Simulation summary

amorphous InGaZnO4, Ga atom (bonded to 4 O; 3.31 Å from the defect) at interstitial H (charge +1; as a hydroxyl; nearest metals Zn at 2.3 Å, Zn at 2.3 Å, Zn at 2.6 Å, Zn at 2.6 Å and In at 2.8 Å) | LAK on r2SCAN geometries (remark: such values missed their lab check; a learned potential made the glass; the sign means little, as η is near 1) | ⁷¹Ga C_Q: -14.2 MHz
Mo(110), with half a layer of O in threefold hollows (2×1), B atom (in BH3; bonded to 3 H, and to O and Mo of the surface) of reacted B2H6 (split into B2H5 (on Mo and O) and H (on Mo)), coverage 0.89 per nm² | r2SCAN ΔSCF on r2SCAN+rVV10 geometries (remark: its lab check passed, but had no case like this; other products may be lower) | E_B(B 1s) (E_F = 0, calibrated to one experimental line): 189.87 eV